{"formula": "hydroxylated α-cristobalite SiO2(101) (single silanols, 4.9 OH/nm²)", "case": "N atom (in C6H18N3Zr; bonded to 2 H and Zr; accepting an H bond from O) of the adsorbed product of the step O-Zr(NEtMe)3* + NH3 → O-Zr(NH2)(NEtMe)2* + HNEtMe (earlier: Zr(NEtMe)4 binds at O-H and loses NEtMe as HNEtMe), adsorbed at a surface density of 0.61 × 10¹⁴ per cm²", "xc": "PBEsol ΔSCF on r2SCAN+rVV10 geometries", "remark": "not checked against measurements; the product may have lower forms", "N 1s chemical shift referenced to the nitrogen atom bonded to 3 H in the free NH3 molecule [eV]": -2.14}